crystal	symmetry	method	result
IrCuBe2	Fm-3m	r2SCAN meta-GGA	ΔE$_{f}$ -0.41 eV/atom
LiAlI$_{4}$ (lithium tetraiodoaluminate)	I$\bar{4}$	DFT-LDA	maximum longitudinal piezoelectric modulus e$_{max}$ 0.07 C m⁻²; highest effective piezoelectric coefficient d$_{33}$ along any direction 6.1 pC/N; maximum longitudinal piezoelectric voltage coefficient 129.0 mV m/N; maximum shear piezoelectric coefficient over all crystal orientations 22.1 pC/N; piezoelectric d coefficient for hydrostatic loading 0.0 pC/N; maximum longitudinal thickness-mode coupling k_t² 0.5 %
LiV$_{2}$O$_{5}$F	Cm	r2SCAN+rVV10	static dielectric constant 34.7
Cs2TlAsTe	C2/m	HSE06 hybrid DFT	theoretical direct band gap 1.61 eV
g-C3N4	P-6m2	HSE06 hybrid DFT	theoretical direct band gap 2.97 eV
Ba$_{2}$TiPoO$_{6}$	Fm$\bar{3}$m	HSE06 hybrid DFT	theoretical direct band gap 3.35 eV; density ρ 7.12 g cm⁻³
LiRuAl2	Fm-3m	DFT (PBE)	ΔE$_{f}$ -0.48 eV/atom
Ca$_{4}$NiO$_{6}$	R$\bar{3}$c	a learned potential, quasi-harmonic to first order, on a structure that the potential relaxed and DFT didn't	thermal expansion coefficient along the c axis at 300 K from a machine-learned potential 9.2 ppm/°C